We ran DFT-r2SCAN on thiospinel MnSc2S4 and found that its density is 3.04 g/cm³, its energy above competing phases is -15 meV/atom and its cohesive energy is 5.20 eV/atom. Measurements on it find a density of 3.03 g/cm³ (spinel, X-ray density, X-ray diffraction).
When wurtzite magnesium telluride is calculated with r2SCAN+rVV10, the density is 3.77 g/cm³, the energy above competing phases is -493 meV/atom and the cohesive energy is 3.19 eV/atom. Experiment gives it a density of 3.85 g/cm³ (wurtzite). Experiment gives MgTe (phase not stated) a cohesive energy of 2.86 eV per atom (heats of formation).
When P2O2I5Cl [P1] is calculated with optB86b-vdW, the density is 3.70 g/cm³.
When LiFePd2 [P4/mmm] is calculated with DFT-r2SCAN, the density is 8.50 g/cm³, the energy above competing phases is -2 meV/atom, the cohesive energy is 3.89 eV/atom and the states at Fermi level is 0.31 per eV per atom.
When the rubidium iron titanium oxide RbFeTi3O8 [Cm, monoclinic] is calculated with r2SCAN+U, the density is 4.41 g/cm³ and the energy above competing phases is 14 meV/atom.
When Ge2SbTe2 [R3m, rhombohedral] is calculated with r2SCAN+D4, the density is 6.06 g/cm³ and the energy above competing phases is 47 meV/atom.
When KBaSb [Pnma] is calculated with r2SCAN+rVV10, the density is 4.10 g/cm³, the energy above competing phases is 46 meV/atom and the cohesive energy is 2.96 eV/atom.
When Rb2ICl [Fm-3m] is calculated with r2SCAN+rVV10, the density is 3.83 g/cm³, the energy above competing phases is 52 meV/atom and the cohesive energy is 3.05 eV/atom.